Simulation summary

| Compound | Space group | Functional | Result |
|---|---|---|---|
| C14H16O3S | P-1 | r²SCAN+rVV10 | electron density of states mass 8.4 m_e; effective density of conduction states at 300 K 6.1e+20 per cm³; distance to the next conduction band 0.00 eV; hole mass 7.2 m_e; hole density of states mass 14 m_e; effective density of valence states at 300 K 1.3e+21 per cm³ |
| BiK₂Rb | P6̄m2 | r²SCAN+rVV10 shifted to the HSE06 gap | refractive index at long wavelengths 2.80; electronic permittivity 7.85; refractive index at 589 nm 2.58; birefringence at long wavelengths 0.193; birefringence at 589 nm 0.511; onset of direct absorption at 1 per μm 0.62 eV |
| FeGaHf | Amm2 | r²SCAN | elastic constant (C11) 246 GPa; elastic constant (C12) 72.1 GPa; elastic constant (C13) 81.4 GPa; elastic constant (C22) 266 GPa; elastic constant (C23) 81.1 GPa; elastic constant (C33) 269 GPa |
| Tl4La3InS8 | R-3m | r²SCAN+rVV10 | electrons per atom (filled shells, In 5s) 0.9; band centre from the valence band top (filled shells, In 5s) -5.99 eV; electrons per atom (filled shells, In 5p) 1.5; electrons per atom (filled shells, S 3p) 4.7; band centre from the valence band top (filled shells, S 3p) -2.18 eV |
| La₆Mg₃N | R3̄m | r²SCAN | states at the Fermi level 0.88 per eV per atom |
| CaCrO4 | I41/amd | r²SCAN | mean Bader charge (Ca) 1.66 e; mean Bader charge (Cr) 2.20 e; mean Bader charge (O) -0.97 e |
| BiLiS₃Sr | P2₁/m | r²SCAN | mean Bader charge (Li) 0.87 e; mean Bader charge (Sr) 1.56 e; mean Bader charge (Bi) 1.38 e; mean Bader charge (S) -1.27 e |
| B₂CaLaPt₈ | P6/mmm | r²SCAN | volume 16.6 Å³ per atom |
| Fe14ZnSi | P4/mmm | r²SCAN | site moments (Zn) -0.09 μB; site moments (Si) -0.12 μB |
| Al₉Mg₂Sr₃ | Immm | r²SCAN | bulk modulus 52 GPa |
| Ac₂LiO₄Rb | Cmcm | HSE | calculated band gap 4.33 eV |
| AgF₅Rb₄ | I4 | r²SCAN | calculated band gap 3.30 eV |